Simulation summary

crystal & system & functional & remark & result \\
\hline
interstitial Cu in amorphous Zr61Ni39 & relaxed from the largest voids, mean over sites & RPBE on r2SCAN geometries & the same calculation in r2SCAN missed its lab check; a learned potential made the glass; some hops end in hardly any well; single hops understate the barrier to diffusion & migration barrier of the lowest-energy single hop, relative to its starting site 0.50 eV \\
interstitial In in amorphous W2N & relaxed from the largest voids, mean over sites & r²SCAN & this method missed its lab check; a learned potential made the glass; other atoms move most in some hops; the glass settled further at some sites; single hops understate the barrier to diffusion & migration barrier of the lowest-energy single hop, relative to its starting site 2.75 eV; E_sol(TS) of the lowest-barrier hop, ref. bulk In 3.95 eV \\
interstitial Al in amorphous Zr61Ni39 & relaxed from the largest voids, mean over sites & RPBE on r2SCAN geometries & the same calculation in r2SCAN missed its lab check; a learned potential made the glass; other atoms move most in some hops; single hops understate the barrier to diffusion & migration barrier of the lowest-energy single hop, relative to its starting site 0.81 eV \\
interstitial Ti in amorphous Ru37Ta37N26 & relaxed from the largest voids, mean over sites & RPBE on r2SCAN geometries & the same calculation in r2SCAN missed its lab check; a learned potential made the glass; single hops understate the barrier to diffusion & migration barrier of the lowest-energy single hop, relative to its starting site 1.53 eV; E_sol(TS) of the lowest-barrier hop, ref. bulk Ti 0.82 eV \\
an extra Sn atom in amorphous TiSi & relaxed from the largest voids, mean over sites & PBEsol on r2SCAN geometries & the same calculation in r2SCAN missed its lab check; a learned potential made the glass; other atoms move most in some hops; single hops understate the barrier to diffusion & migration barrier of the lowest-energy single hop, relative to its starting site 1.76 eV; E_sol(TS) of the lowest-barrier hop, ref. bulk Sn 3.02 eV \\
interstitial W in amorphous Ti47N33O20 & relaxed from the largest voids, mean over sites & RPBE on r2SCAN geometries & the same calculation in r2SCAN missed its lab check; a learned potential made the glass; single hops understate the barrier to diffusion & migration barrier of the lowest-energy single hop, relative to its starting site 1.61 eV; E_sol(TS) of the lowest-barrier hop, ref. bulk W 4.18 eV \\
interstitial Ag in amorphous Ru50Ta50 & relaxed from the largest voids, mean over sites & r²SCAN & this method missed its lab check; a learned potential made the glass; some hops end in hardly any well; single hops understate the barrier to diffusion & migration barrier of the lowest-energy single hop, relative to its starting site 1.36 eV \\
interstitial W in amorphous Ru37Ta37N26 & relaxed from the largest voids, mean over sites & RPBE on r2SCAN geometries & the same calculation in r2SCAN missed its lab check; a learned potential made the glass; single hops understate the barrier to diffusion & migration barrier of the lowest-energy single hop, relative to its starting site 1.57 eV; E_sol(TS) of the lowest-barrier hop, ref. bulk W 2.82 eV \\